DFT results

- AlN in the flat-layer P6_3/mmc-type hexagonal structure (planarity imposed), with Mg on 16.7% and Zr on 16.7% of cation sites, ε_xx = ε_yy = +1% referred to the wurtzite phase's (0001) plane, one SQS realization, Al32Mg8Zr8N48: HSE06 on r2SCAN+rVV10 geometries (remark: not checked against measurements) energy relative to the wurtzite film 189.7 meV per formula unit